First-principles data

Na4In3NpS8 (R-3m, No. 166) was studied in r2SCAN meta-GGA, where its Np spin moment magnitude (with SOC) equals 3.35 μ_B and its spin contribution to the total magnetic moment with SOC equals 3.71 μB per formula unit.
Within r2SCAN+U, PbCdCoO4 (Imma, No. 74) is found to have a 3d-projected electron count per Co site in the occupied bands of 7.2, a VBM-referenced center of mass of the occupied Co 3d partial DOS of -2.42 eV, a 2p-projected electron count per O site in the occupied bands of 5.1 and a VBM-referenced center of mass of the occupied O 2p partial DOS of -2.81 eV.
SrMg2 (Fd-3m) was studied in r2SCAN meta-GGA, where its Vzz(Sr) equals 0.00 ×10²¹ V/m² and its Vzz(Mg) equals 0.01 ×10²¹ V/m².
Cs2NpSnTe4 (P2/m) was studied in r2SCAN+rVV10, where its average Bader volume per Cs atom equals 40.8 Å3, its average Bader volume per Np atom equals 23.1 Å3, its average Bader volume per Sn atom equals 26.1 Å3 and its average Bader volume per Te atom equals 47.5 Å3.
C12H7BrCl2O3S (P-1, No. 2) was studied in r2SCAN+rVV10, where its 3p-projected electron count per S site in the occupied bands equals 1.5, its VBM-referenced center of mass of the occupied S 3p partial DOS equals -7.51 eV, its 4p-projected electron count per Br site in the occupied bands equals 5.0, its VBM-referenced center of mass of the occupied Br 4p partial DOS equals -2.07 eV, its 3p-projected electron count per Cl site in the occupied bands equals 5.1 and its VBM-referenced center of mass of the occupied Cl 3p partial DOS equals -2.91 eV.
Ca2Cu15Ag2 (R-3m, No. 166) was studied in r2SCAN meta-GGA, where its interband contribution to ε2 at 0.5 eV equals 64, its interband contribution to ε2 at 0.75 eV equals 34, its interband contribution to ε2 at 1 eV equals 35, its interband contribution to ε2 at 1.25 eV equals 24, its interband contribution to ε2 at 1.5 eV equals 11 and its interband contribution to ε2 at 2 eV equals 7.7.
Within r2SCAN+rVV10, C4H13N3NiO6V2 (P-1, No. 2) is found to have an in-plane mh* of 28 m_e, a density of states effective mass of holes of 7.8 m_e, a Nv at 300 K of 5.5e+20 cm^-3, a separation of the two highest valence bands in the VBM spin channel of 0.03 eV and a splitting between the highest spin-up and highest spin-down valence states of 0.52 eV.
Within r2SCAN meta-GGA, KNaPbF6 (P-31c) is found to have a VB1–VB2 splitting of 0.00 eV.